DFT results

compound; system; method; remark; result
α-cristobalite SiO2(101) surface with 4.9 single silanol groups per nm²; "band of the O-H stretch of weakly hydrogen-bonded OH bonded to Si (the lower in wavenumber of 2 such; 2 modes per cell) at the reacting site before the step O-H* + Mo(NMe2)4 → O-Mo(NMe2)3* + HNMe2, cell area 1.6 nm²"; r2SCAN+rVV10; such values missed their lab check in r2SCAN+rVV10; "intensity-weighted ⟨ν̃_harm⟩ 3697 cm^-1; harmonic frequency with H replaced by D 2693 cm^-1"
hexagonal germanium dioxide; vacancy–hydrogen complex (V_O–H_i), charge -1, C2 symmetry, local vibrational mode: the 4th highest of 4, in a phonon gap; r²SCAN; "its lab check passed, but had no case like this; the structure may be metastable in r2SCAN"; harmonic isotopic shift on replacing ¹⁶O with ¹⁸O at a site 0.97 Å from the defect's H -7.9 cm^-1
gas-phase conversion of MoBr4 to Mo(NH2NH)Br3 via protonolysis by N2H4 with release of HBr; -; ωB97X-D3(BJ); -; "entropy of activation at 298 K and 1 bar relative to the separated reactants on the triplet path -162.3 J/(mol K); change in zero-point energy on going from the free reactants to the triplet transition state -6.4 kJ/mol"
reaction SiH3CH3* → CH3* + SiH3* on Si-terminated tetragonal WSi2(112) precovered with 16.9 F per nm²; surface cell area 1.24 nm²; RPBE//rev-vdW-DF2; "the surface itself rearranges; the layer rearranges into a lower form than its reference; the layer has a lower arrangement that the search missed; the barrier may be too high, as the path starts above the reactants' lowest state; counts from the reactant's rearranged layer; the top may be too high, as its layer is in a higher form than the reactant's; may include a further rebuilding of the surface; only an estimate, as no saddle converged; the reactant is unbound in this method, so this means little"; ETS − EIS, with the adsorbed reactant as initial state 6.79 eV